{"compound": "CdSe (cadmium selenide)", "space_group": "P63mc", "system": "substitutional Hg solute on the Cd site at the (0001) deformation fault (I2), charge state 0", "method": "HSE06 on r²SCAN geometries (VASP)", "remark": "not checked against measurements", "segregation energy (on the site nearest the fault plane, negative if bound) [eV]": -0.009}
{"compound": "one substitutional Al at a first-layer N site on TiN(100)", "system": "Al displaced from the lattice site after relaxation", "method": "r²SCAN+rVV10 on rescaled rev-vdW-DF2 geometries", "remark": "the same calculation in rev-vdW-DF2 missed its lab check on pure metals; reference state: run without spin, though it may be magnetic", "segregation energy (from the like site 4.3 Å deep, negative if this site is favored) [eV]": -5.61}